With HSE06 on r2SCAN geometries, we obtain for As_Ga at the Ga core of the Lomer edge dislocation in GaAs (space group F-43m, No. 216) (Burgers vector 1/2⟨110⟩, line along ⟨110⟩, glide plane (001), core structure: 5/7 ring, one defect per 16.0 Å of line) (remark: the same calculation in r2SCAN missed its lab check in Si; includes the potential of a charged line, which depends on the cell; the crystal between the cell's cores is strongly sheared) a defect–dislocation binding energy (>0 attractive), Fermi level 47% up the band gap, core charge +2, bulk charge +1 of 2.04 eV and a defect–dislocation interaction energy at defect charge q = +2, with attraction counted as positive of 2.18 eV.
With dielectric-dependent r2SCAN hybrid on r2SCAN geometries, we obtain for interstitial lithium at the basal 30° Shockley partial with an carbon core in SiC (space group P6_3mc, No. 186) (4H polytype, Burgers vector 1/3⟨1-100⟩, line along ⟨11-20⟩, glide plane (0001), core structure: glide set, with its core atoms paired along the line, one defect per 12.3 Å of line) (remark: the same calculation in r2SCAN missed its lab check in Si) a defect–dislocation interaction energy at defect charge q = +1, with attraction counted as positive of 0.51 eV.
Calculations on N_P at the In core of the 90° Shockley partial dislocation in InP (space group F-43m, No. 216) (Burgers vector 1/6⟨112⟩, line along ⟨110⟩, glide plane (111), core structure: glide set, with the double-period reconstruction, one defect per 16.7 Å of line) with HSE06 on r2SCAN geometries (remark: the same calculation in r2SCAN missed its lab check in Si) yield an Eb to the dislocation (Eb > 0 attractive), EF − E_VBM = 0.82 eV of 0.48 eV and an Eb to the dislocation (Eb > 0 attractive), EF − E_VBM = 1.35 eV of 0.47 eV.
With HSE06 on r2SCAN geometries, we obtain for interstitial B at the Frank partial of vacancy type in Si (space group Fd-3m) (Burgers vector 1/3⟨111⟩, line along ⟨110⟩, fault plane (111), core structure: 5/7 ring, with every atom fourfold, one defect per 15.4 Å of line) (remark: the same calculation in r2SCAN missed its lab check) an Eb to the dislocation (Eb > 0 attractive), EF − E_VBM = 0.17 eV of 1.87 eV and an Eb to the dislocation (Eb > 0 attractive), EF − E_VBM = 0.92 eV of 2.88 eV.
With r2SCAN, we obtain for beryllium on the gallium sublattice at a threading edge dislocation with b = 1/3⟨11-20⟩ in GaN (space group P6_3mc, No. 186) (Burgers vector 1/3⟨11-20⟩, line along [0001], glide plane (1-100), core structure: 8 ring, one defect per 10.4 Å of line) (remark: this method missed its lab check in Si) an Eb to the dislocation (Eb > 0 attractive), EF − E_VBM = 0.5 eV of 2.07 eV and an Eb to the dislocation (Eb > 0 attractive), EF − E_VBM = 2.03 eV of 1.75 eV.